Calculated properties

Within r2SCAN+rVV10, HfCl4 adsorbed on hydroxylated monoclinic ZrO2(-111) facet bearing 4.5 bridging OH groups per square nanometer (simulation cell cross-section 1.33 nm²) (remark: includes a rearrangement of the surface) is found to have a minimum Hf(molecule)–O(surface) distance of 2.09 angstrom, a minimum Cl(molecule)–Zr(surface) distance of 2.78 angstrom, a minimum Cl(molecule)–H(surface) distance of 2.09 angstrom, a largest Hf-Cl bond stretch on adsorption of 11 % and a net charge of the adsorbed molecule by Bader charge analysis of -0.18 e.
Within r2SCAN+rVV10, HfI4 adsorbed on amorphous HfO2 with 6.7 OH/nm² (simulation cell cross-section 1.19 nm²) (remark: one patch of a glass that a learned potential made) is found to have a minimum Hf(molecule)–O(surface) distance of 2.12 angstrom, a minimum I(molecule)–Hf(surface) distance of 3.34 angstrom, a largest Hf-I bond stretch on adsorption of 9 % and a net charge of the adsorbed molecule by Bader charge analysis of -0.06 e.
Within r2SCAN+rVV10, HfCl4 adsorbed on a full inhibitor layer of aniline (bound by aniline + OH* → C6H6N* + H2O; 4.5 per nm²), less one molecule per cell, on amorphous Al2O3 with 7.2 OH/nm² (simulation cell cross-section 1.11 nm²) (remark: one patch of a glass that a learned potential made; the slab has a lower form) is found to have a minimum Hf(molecule)–O(surface) distance of 2.31 angstrom, a nearest-neighbour distance from the molecule's Hf to inhibitor N of 2.37 angstrom, a minimum Cl(molecule)–Al(surface) distance of 2.33 angstrom, a height of the precursor's Hf relative to the undisturbed layer's topmost non-H atom of -3.1 angstrom and a net charge of the adsorbed molecule by Bader charge analysis of -0.16 e.
(cyclopentadienyl)trimethoxohafnium adsorbed on amorphous Ta2O5 with 4.7 OH/nm² (simulation cell cross-section 1.27 nm²) was studied in r2SCAN+rVV10 (remark: includes a rearrangement of the surface; one patch of a glass that a learned potential made; the slab has a lower form), where its minimum Hf(molecule)–O(surface) distance equals 2.19 angstrom, its minimum O(molecule)–Ta(surface) distance equals 2.13 angstrom, its minimum O(molecule)–H(surface) distance equals 1.94 angstrom, its largest Hf-O bond stretch on adsorption equals 13 % and its net charge of the adsorbed molecule by Bader charge analysis equals 0.15 e.